rev-vdW-DF2//r2SCAN+rVV10 run on pristine anatase TiO2(101), reaction Ti(CH3COO)3* + CH3COOH(g) → Ti(CH3COO)4* + H* (on O) at a top Ti atom (originally bonded to 5 O), 1.55 nm^2 surface supercell (remark: not checked against measurements; a state may be metastable; the last uptake includes an O atom's return to its site) finished: reaction energy of the ligand's uptake = -1.02 eV
HISS run on nitrogen on oxygen's site with extra hydrogen near the interface of amorphous SiO2 on amorphous InGaZnO4, model 2, 6.4 Å from interface 1 on the amorphous InGaZnO4 side (remark: one site in one model; a metastable level in HSE06; the glass itself may hold the carrier; the defect moves or rebonds away from this site; an unsure charge correction; its depth differs with its charge; the same calculation in HSE06 missed its lab check) finished: transition level above valence band of amorphous InGaZnO4 (+4/+2) = 2.62 eV